With the study of adsorption in the RPA (on RPBE's orbitals and structures), we obtain for the (001) face of RhNb in Pmma, no. 51 a RPA energy of atop CO relative to its most stable non-atop site of -0.11 eV.
Calculations on the (0001) face of Ru3W in P63/mmc, no. 194 (sites: 2) with the study of adsorption in the RPA (on RPBE's orbitals and structures) yield a RPA energy of atop CO relative to its most stable non-atop site of -0.03 eV.
Calculations on the (111) face of L12 Rh3V with the study of adsorption in the RPA (on RPBE's orbitals and structures) yield a RPA energy of atop CO relative to its most stable non-atop site of 0.07 eV.
With the study of adsorption in the RPA (on RPBE's orbitals and structures), we obtain for the (001) face of Ru3Ni3Ce2B4 in P2/m, no. 10 a RPA energy of atop CO relative to its most stable non-atop site of -0.01 eV.
With the study of adsorption in the RPA (on RPBE's orbitals and structures), we obtain for the (0001) face of Cu3Pt2Tb in P6/mmm, no. 191 (sites: 2) a RPA energy of atop CO relative to its most stable non-atop site of -0.17 eV.
With the study of adsorption in the RPA (on RPBE's orbitals and structures), we obtain for the (01-12) face of Ga2CuLi2 in R-3m, no. 166 a RPA energy of atop CO relative to its most stable non-atop site of -0.08 eV.
Calculations on the (111) surface of Sc2Ir6B in Fm-3m (sites: 2) with the study of adsorption in the RPA (on RPBE's orbitals and structures) yield a RPA energy of atop CO relative to its most stable non-atop site of -0.24 eV.
With the study of adsorption in the RPA (on RPBE's orbitals and structures), we obtain for the (10-14) face of NbZrC2 in R-3m, no. 166 a RPA energy of atop CO relative to its most stable non-atop site of 0.01 eV.
Calculations on the (001) face of Be3Pd2Ir in P4/mmm, no. 123 with the study of adsorption in the RPA (on RPBE's orbitals and structures) yield a RPA energy of atop CO relative to its most stable non-atop site of -0.15 eV.
Calculations on the (010) face of dinickel germanide in Pnma, no. 62 with the study of adsorption in the RPA (on RPBE's orbitals and structures) yield a RPA energy of atop CO relative to its most stable non-atop site of 0.05 eV.
Calculations on the (11-20) face of BeHfSi in P63/mmc, no. 194 with the study of adsorption in the RPA (on RPBE's orbitals and structures) yield a RPA energy of atop CO relative to its most stable non-atop site of 0.17 eV.
With the study of adsorption in the RPA (on RPBE's orbitals and structures), we obtain for the (001) face of Al4NiY2Si2 in I4/mmm, no. 139 a RPA energy of atop CO relative to its most stable non-atop site of 0.31 eV.